First-principles data

Crystal	Space group	Case	observed	Method	Remark	Result
LuOCl (lutetium oxide chloride)	P4/nmm	-	LuOCl (phase not stated): formation enthalpy = -227 kcal/mol (298 K)	DFT (r2SCAN)	-	E_form -3.3 eV atom⁻¹
Si: silicon with 3 C and 2 N added, structure 622329	-	-	-	our DFT code (PBEsol)	-	energy referenced to the starting point -1.84 eV
ThSiTe	P4/nmm	-	-	hybrid DFT (HSE06)	-	calculated VBM–CBM gap 0.0 eV
ZnAl2Te4 (zinc aluminum telluride)	I-42m	-	-	HSE06+D3	-	net magnetization 0.0 Bohr magnetons per atom
TlLaOF2	P4/nmm	-	-	hybrid DFT (HSE06)	-	calculated minimum direct band gap 3.55 eV
ScSBr	Pmmn	-	-	rev-vdW-DF2	-	average volume per atom 25 Å3/atom
ZnAl2S4 (zinc aluminum sulfide)	P1	P-for-S substitution (P_S)	-	r2SCAN, against HSE06's band edges	-	donor transition level below the conduction band minimum 2.69 eV; dopant acceptor level above the valence band maximum 1.76 eV; deepest defect transition level, from the nearer of the VBM and CBM 1.70 eV
4H-SiC with gallium doping of 10^18 cm⁻³ for a growth temperature of 1900 °C and an anion share of 0.8	-	-	-	VASP (PBEsol with hybrid band edges)	-	log₁₀(p/cm⁻³) 15.01; decimal logarithm of the compensation charge density in cm⁻³ 14.32; dopant supersaturation -0.559 eV
GaAs:Zn ([Zn] = 10^19.15 cm⁻³, growth temperature 700 °C, anion share 0.8)	-	-	-	VASP (PBEsol with hybrid band edges)	-	log₁₀(p/cm⁻³) 19.15; thermal ionisation energy of the acceptor 0.0223 eV; dopant supersaturation -0.321 eV
fourfold F beside Sr in HfO2 at Δμ(O) = −1 eV	-	-	-	VASP (HSE06 single points, Freysoldt)	Fermi level 2 eV below the conduction edge	formation energy (E_form) 0.100 eV
thallium gallium fluoride TlGaF4	Pnma	-	-	r2SCAN+rVV10	-	mass density 6.88 g/cm^3; decomposition energy ΔE_d (compound minus competing phases) -34 meV/atom; cohesive energy per atom 4.16 eV atom⁻¹
GaP doped to 10^15.6 cm⁻³ with magnesium, grown at 800 °C in 10^−1 bar of hydrogen with the anion chemical potential a fraction 0.5 of the way from the anion-poor to the anion-rich limit, and subsequently annealed at 475 °C	-	-	-	HSE (33% exact exchange) defect energies in mass action	an upper limit	decimal logarithm of the compensation charge density in cm⁻³ 12
La3CuGeS7	P6_3	(10-11) face	-	DFT (r2SCAN)	may be polar	surface energy σ 0.7 J/m²
intermetallic LiRuGa2	Fm-3m	-	-	r2SCAN+rVV10	-	mass density 7.68 g/cm^3; decomposition energy ΔE_d (compound minus competing phases) 51 meV/atom; cohesive energy per atom 3.95 eV atom⁻¹; N(E_F) 0.38 per eV per atom
intermetallic LiRaPt2Al2	P-3m1	-	-	r2SCAN+rVV10	-	average volume per atom 21 Å3/atom
RhCuGa2	Cmme	(111) surface	-	DFT (r2SCAN)	-	work function φ 4.5 eV